Calculated properties

formula  symmetry  case  theory  remark  result
AlIn2GaO6  R3  -  PBE  doubtful  harmonic mean of the directional hole effective masses 2.015 m_0
Ni3Sn2Bi2  C2/m  -3% biaxial strain in the (010) plane  PBE  doubtful: the k-mesh, or the interpolation on it, may be too coarse  density of states N(E) averaged over approximately EF ± 0.2 eV 0.437 states/eV per atom